ordered Ga0.375Al0.625As0.75Sb0.25 (space group Cm) by HSE06 => theoretical widest band gap in the vicinity of the Fermi level 0.720 eV, theoretical gap between the highest occupied and lowest unoccupied levels 0.720 eV
SrCaMgPAs (space group Cmc21), neutral Sr-on-Ca antisite defect, 60-atom cell by PBE0 => theoretical widest band gap in the vicinity of the Fermi level 2.515 eV, theoretical gap between the highest occupied and lowest unoccupied levels 2.515 eV